[r²SCAN] VAgRb₂Se₄ (Fddd, No. 70), W_V, substituted fraction x = 1/4: computed maximum bandgap in the neighbourhood of the Fermi energy = 0.970 eV, computed ε(lowest unoccupied) − ε(highest occupied) = 0.151 eV